[DFT (PBE)] Pt-Al compound PtAl2 (I4/mmm, #139), -3% (001) biaxial strain, out-of-plane dimension fixed: electronic density of states near the Fermi level (within about 0.2 eV) = 0.228 states/eV per atom, Fermi velocity averaged over the Fermi surface = 9.483 10⁵ m/s, energy difference ΔE with respect to the unstrained lattice = 30.56 meV per atom, direction-averaged in-plane stress σip (positive for tension) = -11.46 GPa
[DFT-LDA] TlGaSeTe (P4mm), at 8 GPa: electronic density of states near the Fermi level (within about 0.2 eV) = 0.391 states/eV per atom, Fermi velocity averaged over the Fermi surface = 8.753 10⁵ m/s
[DFT (PBEsol)] Hf-Ti-Ag compound HfTiAg (I4mm, #107), +1% (100) biaxial strain, out-of-plane dimension fixed: electronic density of states near the Fermi level (within about 0.2 eV) = 0.517 states/eV per atom, Fermi velocity averaged over the Fermi surface = 3.950 10⁵ m/s, energy difference ΔE with respect to the unstrained lattice = 2.817 meV per atom, direction-averaged in-plane stress σip (positive for tension) = 2.709 GPa
[WC] potassium zirconium tungsten oxide K2ZrWO6 (P4/mmm, #123): electronic density of states near the Fermi level (within about 0.2 eV) = 0.098 states/eV per atom
[DFT-LDA] Cd-Ce-Pd compound CdCePd (P-62m, #189): electronic density of states near the Fermi level (within about 0.2 eV) = 2.620 states/eV per atom, spin polarisation in the vicinity of the Fermi level = 57.36 %, highest spin magnetic moment among all atomic sites = 0.516 Bohr magnetons
[DFT (PBE)] AuInAs2 (P4/mmm): electronic density of states near the Fermi level (within about 0.2 eV) = 0.464 states/eV per atom, Fermi velocity averaged over the Fermi surface = 8.516 10⁵ m/s
[DFT (PBE)] hafnium titanium tungsten nitride Hf2TiWN4 (P2/m, #10): electronic density of states near the Fermi level (within about 0.2 eV) = 0.339 states/eV per atom
[DFT (PBEsol)] Fe2Co4InAl (R-3m) (remark: doubtful): electronic density of states near the Fermi level (within about 0.2 eV) = 0.293 states/eV per atom, spin polarisation in the vicinity of the Fermi level = 46.40 %
[DFT-LDA] hafnium tantalum nitride HfTaN2 (P-6m2, #187): electronic density of states near the Fermi level (within about 0.2 eV) = 0.319 states/eV per atom, Fermi velocity averaged over the Fermi surface = 4.967 10⁵ m/s
[DFT (PBEsol)] indium zinc tin oxide In2ZnSnO4 (P-3m1, #164) (remark: doubtful): electronic density of states near the Fermi level (within about 0.2 eV) = 0.290 states/eV per atom
[PBE+D3(BJ)] Bi2Te3-type In2Te3, -1.2% equibiaxial strain in (0001): electronic density of states near the Fermi level (within about 0.2 eV) = 0.282 states/eV per atom, energy difference ΔE with respect to the unstrained lattice = 2.110 meV per atom, direction-averaged in-plane stress σip (positive for tension) = -0.971 GPa
[optB88-vdW] tungsten iridium oxide WIrO4 (Cmmm, #65): electronic density of states near the Fermi level (within about 0.2 eV) = 0.295 states/eV per atom